| Formula | Space group | Method | Lowest optical-branch frequency at the BZ center (negative for an imaginary mode) [cm-1] |
|---|---|---|---|
| rhombohedral TaVCrC2 (tantalum vanadium chromium carbide) | R3m | r²SCAN | 121.7 |
| tetragonal ordered PbS0.8Se0.2 | I4/m | GGA-PBEsol | 40.41 |